First-principles data

cubic Dy2O3 (Ia-3, No. 206), F interstitial (F_i), under the most favourable growth conditions for the dopant, Δμ_F = -3.54 eV relative to the elemental phase by r²SCAN with HSE06 band edges (remark: a lower state may be missing; the guest's 4f shell is frozen; not checked against measurements) => defect formation energy of the -1 charge state for EF at the valence band edge 2.72 eV, E_form (EF at midgap) 0.00 eV